VCsAs2S7 (space group #5) | HSE06 | net magnetic moment 0.18 μB per atom
CoIr (space group #166), (10-11) surface, 4.5 Å thick film | PBEsol | net magnetic moment 1.05 μB per atom
RuCoSrGe2 (space group #119), (100) surface, 4.1 Å thick film | r²SCAN+rVV10 | net magnetic moment 0.41 μB per atom
ScMnGe (space group P4/nmm), (100) surface, 9.5 Å film | r2SCAN | net magnetic moment 1.01 μB per atom
CuCoCl3I (space group P1) | PBEsol | net magnetic moment 0.66 μB per atom
Al4CuNiEu2 (space group #6) | HSE06 | net magnetic moment 1.83 μB per atom
Cr2MnAg2S6 (space group #12) | HLE16 | net magnetic moment 0.82 μB per atom
Y2CoAl (space group P4/mmm), (110) surface, 9.6 Å film | HSE06 | net magnetic moment 0.16 μB per atom
TiYGe (space group #139), (100) surface, 6.0 Å thick film | HSE06 | net magnetic moment 0.55 μB per atom
TiMnF6 (space group #225), (001) surface, 11.9 Å thick film | PBEsol | net magnetic moment 0.62 μB per atom
NdAlH6 (space group R-3m) | HSE06 | net magnetic moment 0.38 μB per atom
Cu4PtCo (space group #164), (10-10) surface, 6.7 Å thick film | LDA | net magnetic moment 0.28 μB per atom
Fe5Ga (space group C2/m) | HSE06 | net magnetic moment 2.35 μB per atom
ZnRh5Fe4 (space group #123), (110) surface, 6.3 Å thick film | PBEsol | net magnetic moment 1.69 μB per atom
Ni5Pd4 (space group #139), (100) surface, 7.8 Å thick film | r2SCAN | net magnetic moment 0.61 μB per atom
RuSr2BaO5 (space group #44) | PBEsol | net magnetic moment 0.05 μB per atom
HNiOCl (space group #186), (11-20) surface, 5.0 Å thick film | r²SCAN+rVV10 | net magnetic moment 0.50 μB per atom
Rh2CrTe4 (space group #12) | r2SCAN | net magnetic moment 0.57 μB per atom
Al2FeRu (space group #225), (110) surface, 4.1 Å thick film | PBEsol | net magnetic moment 0.70 μB per atom
AmOCl (space group #129), (100) surface, 7.9 Å thick film | PBEsol | net magnetic moment 2.00 μB per atom
Ni3PdCoFe3 (space group #25) | PBEsol | net magnetic moment 1.49 μB per atom
Nb2MoCo (space group Fm-3m) | optPBE-vdW | net magnetic moment 0.27 μB per atom
TlMoOI4 (space group #5) | r²SCAN+rVV10 (remark: not the ground state) | net magnetic moment 0.14 μB per atom
Hf2CrN3 (space group Immm), (001) surface, 13.8 Å film | HSEsol | net magnetic moment 0.53 μB per atom
U2Co2Sn (space group P4/mbm) | PBEsol | net magnetic moment 0.24 μB per atom
OsO2Cl2 (space group I4/mmm), sheet, 2 layers | r²SCAN+D3(BJ) (remark: doubtful) | net magnetic moment 0.23 μB per atom
GaEr (space group #63) | r2SCAN | net magnetic moment 1.61 μB per atom
CuC4N2H4Cl2 (space group #12), two-dimensional crystal, 2-layer-thick film | r²SCAN+D3(BJ)-ATM | net magnetic moment 0.08 μB per atom
TlRuTeO6 (space group #149) | HISS | net magnetic moment 0.12 μB per atom
Sn2VTiS8 (space group #10) | r²SCAN+D3(BJ) | net magnetic moment 0.09 μB per atom
Al3Ir2Mn (space group #123), (101) surface, 11.2 Å thick film | r²SCAN+rVV10 | net magnetic moment 0.52 μB per atom
CrFe3Sb4 (space group P-3m1), (10-10) surface, 10.2 Å film | r2SCAN | net magnetic moment 1.12 μB per atom